crystal, symmetry, method, result
PtRh6Ru, P4/mmm, DFT (r2SCAN), ρλ figure of merit along the worst transport axis 6.08 ×10⁻¹⁶ Ω m²
Pt2PdSi, Cmcm, DFT (r2SCAN), ρλ figure of merit along the worst transport axis 13.1 ×10⁻¹⁶ Ω m²
Ag4Zn, I4/mmm, DFT (r2SCAN), ρλ figure of merit along the worst transport axis 9.67 ×10⁻¹⁶ Ω m²
AlZn5Au4, C2/m, DFT (r2SCAN), ρλ figure of merit along the worst transport axis 13.2 ×10⁻¹⁶ Ω m²
MnAg2TlBr6, R3, r²SCAN+U+rVV10, ρλ figure of merit along the worst transport axis 90.2 ×10⁻¹⁶ Ω m²
AuAg2Sr5, I4/mcm, DFT (r2SCAN), ρλ figure of merit along the worst transport axis 36.1 ×10⁻¹⁶ Ω m²
InAu2Ti2, P4/mbm, DFT (r2SCAN), ρλ figure of merit along the worst transport axis 46.9 ×10⁻¹⁶ Ω m²
AgPdLa, Pnma, DFT (r2SCAN), ρλ figure of merit along the worst transport axis 29.0 ×10⁻¹⁶ Ω m²
ZnSc4, I4/mmm, DFT (r2SCAN), ρλ figure of merit along the worst transport axis 23.0 ×10⁻¹⁶ Ω m²; degree of spin polarization of the current 15 %
ZrMn6GaGe5, P-6m2, DFT (r2SCAN), ρλ figure of merit along the worst transport axis 63.2 ×10⁻¹⁶ Ω m²
Mg2Ir5SiB2, P4/mbm, DFT (r2SCAN), ρλ figure of merit along the worst transport axis 38.1 ×10⁻¹⁶ Ω m²
AuBa2Te3, Cmcm, r²SCAN+rVV10, ρλ figure of merit along the worst transport axis 132 ×10⁻¹⁶ Ω m²
SnHf2, Pnma, DFT (r2SCAN), ρλ figure of merit along the worst transport axis 35.4 ×10⁻¹⁶ Ω m²
Zn2Ho, Imma, DFT (r2SCAN), ρλ figure of merit along the worst transport axis 18.6 ×10⁻¹⁶ Ω m²
Ga2Y4N, I4/mmm, DFT (r2SCAN), ρλ figure of merit along the worst transport axis 44.7 ×10⁻¹⁶ Ω m²
Sr2Pd3Sb3, Immm, r²SCAN+rVV10, ρλ figure of merit along the worst transport axis 43.6 ×10⁻¹⁶ Ω m²
AuSc, Cmcm, DFT (r2SCAN), ρλ figure of merit along the worst transport axis 17.1 ×10⁻¹⁶ Ω m²
Zn3RhHf, P21/m, DFT (r2SCAN), ρλ figure of merit along the worst transport axis 36.2 ×10⁻¹⁶ Ω m²
PtSc5, C2/m, DFT (r2SCAN), ρλ figure of merit along the worst transport axis 28.6 ×10⁻¹⁶ Ω m²; degree of spin polarization of the current -10 %
Ir2Rh3Ni2, P-1, DFT (r2SCAN), ρλ figure of merit along the worst transport axis 8.66 ×10⁻¹⁶ Ω m²; degree of spin polarization of the current -21 %
Ba2Pd3InSb4, P-4m2, r²SCAN+rVV10, ρλ figure of merit along the worst transport axis 69.1 ×10⁻¹⁶ Ω m²
InNb3Ta, C2/m, DFT (r2SCAN), ρλ figure of merit along the worst transport axis 16.2 ×10⁻¹⁶ Ω m²
Al5CuNi2Ti2, P4/mbm, DFT (r2SCAN), ρλ figure of merit along the worst transport axis 25.8 ×10⁻¹⁶ Ω m²
Ga2Pd2MgLa, P-3m1, DFT (r2SCAN), ρλ figure of merit along the worst transport axis 18.5 ×10⁻¹⁶ Ω m²